Simulation summary

At the r²SCAN+D4 level, Th₂SiTe₂ in P-3m1 (element: Te) shows an E_f(V_Te) at the surface of 2.65 eV. According to r²SCAN+rVV10, AlGeTe in P-3m1 has an E_f(V_Te) at the surface of 3.21 eV.